Calculated properties

With DFT-r2SCAN, we obtain for FeSi-type OsSi(001) surface (P213) (7.1 Å slab) (remark: doubtful: it includes the strain energy of another functional's geometry) a surface energy of 2.76 J m⁻².

Calculations on the (11-20) surface of TiGeCSi (P3m1) (3.6 Å film) with DFT-PBEsol yield an E_vac − E_VBM of 3.52 eV.

Calculations on MoN(110) surface (I4/mmm) (6.0 Å slab) with DFT-PBE (remark: doubtful: it includes the strain energy of another functional's geometry) yield a surface energy of 1.65 J m⁻².

Calculations on the (11-20) surface of AlB2-type CrB2 (P6/mmm) (7.4 Å film) with DFT-PBE yield a magnetic moment of 0.13 μB/atom.

Calculations on WAlAs(110) surface (I4mm) (4.6 Å slab) with DFT-PBEsol yield a mean nearest-neighbour distance of 2.551 Å, a film thickness (nucleus to nucleus) of 2.975 Å and a shortest nearest-neighbor distance of 2.523 Å.

Calculations on Ni4InSb (P-6m2) with PET-OMat-S (machine-learned potential) yield a Voigt–Reuss–Hill shear modulus of 30.91 GPa, a VRH-averaged elastic modulus E of 86.55 GPa, a stiffness matrix element C11 of 211.1 GPa, a stiffness matrix element C12 of 169.1 GPa, a stiffness matrix element C13 of 69.72 GPa and a stiffness matrix element C33 of 261.9 GPa.

With DFT-PBE, we obtain for HfTiSi4(110) surface (F222) (4.3 Å slab) a workfunction of 3.61 eV.

Calculations on the Hf_Ti^{0} defect (site 2 of 2) in HfTi2TaSi8 (Pm) (24 atoms per supercell, pure elements as reference) with optB86b-vdW (remark: doubtful: it includes the strain energy of another functional's geometry) yield a formation enthalpy of 0.13 eV.

Calculations on the Sb_Si defect in Ta2SiGe (Imm2) (substituted fraction x = 1/8) with DFT-r2SCAN yield a density of electronic states g(E) within roughly 0.4 eV on either side of the Fermi level of 0.392 states/eV per atom.

With DFT-r2SCAN, we obtain for EuInCdSb2 (P3m1) a magnetic moment of 1.39 μB/atom.

Calculations on orthorhombic GeS (Pnma) with rev-vdW-DF2 yield an effective mass of electrons of 0.27 m₀.

Calculations on Cd4ZnSe4S (Cm) with HSE06@PBE yield a calculated E_g of 1.55 eV.